formula	space group	theory	result
In2CrCl4	I4/mmm	r²SCAN+U+rVV10	plasma frequency ω$_p$ 1.62 eV; r.m.s. Fermi speed 5.16 ×10⁵ m/s; ρ$_0$ × λ 101 ×10⁻¹⁶ Ω m²; minimum plasma frequency 0.20 eV; ω$_p$,max 1.98 eV; product of bulk resistivity and mean free path (ρ$_{0λ}$) along the optimal axis 67.8 ×10⁻¹⁶ Ω m²
Ba$_2$ZnHfSe$_5$	Cmc2$_1$	r²SCAN+rVV10 shifted to the HSE06 gap	calculated absorption onset relative to the band gap 0.43 eV; optical absorption edge at 10 μm⁻¹ (direct transitions only) 3.18 eV; direct absorption coefficient at 589 nm 1.1 per μm; ideal solar conversion efficiency of a 0.5 micron thick PV cell without phonon-assisted absorption 18.6 %
Mg$_2$Ni$_2$In	C2/c	DFT (r2SCAN)	DOS at the Fermi level 0.34 per eV per atom
CaYCuTe$_2$S	Cmcm	DFT (r2SCAN)	main component V$_{zz}$ of the EFG tensor at Cu -0.52 ×10²¹ V/m²; copper electric field gradient (EFG) asymmetry parameter 0.57; absolute value of the nuclear quadrupole coupling constant of copper 2.79 MHz; position of the highest-frequency peak in the copper NQR spectrum 1.47 MHz; main component V$_{zz}$ of the EFG tensor at Te 13.8 ×10²¹ V/m²; tellurium electric field gradient (EFG) asymmetry parameter 0.54
LiAuBr4	P21/c	r²SCAN+rVV10	valence-band density-of-states effective mass 2.5 m0; VB effective density of states at 300 K 9.8e+19 per cm³; energy separation between the two highest valence bands 0.00 eV
Nb$_3$In	Cmcm	DFT (r2SCAN)	Nb–Nb nearest-neighbor distance 2.81 angstrom; nearest-neighbour bond length d(Nb–In) 2.86 angstrom
CaV$_2$O$_6$	C2/m	hybrid DFT (HSE06)	calculated band gap 4.51 eV
Sc$_2$NiRh	P4/mmm	DFT (r2SCAN)	electron occupation of the 3d subshell per scandium atom 1.9; barycentre of the filled part of the Sc 3d band referenced to the Fermi energy -2.45 eV; electron occupation of the 3d subshell per nickel atom 8.9; barycentre of the filled part of the Ni 3d band referenced to the Fermi energy -2.12 eV; electron occupation of the 4d subshell per rhodium atom 8.4; barycentre of the filled part of the Rh 4d band referenced to the Fermi energy -2.92 eV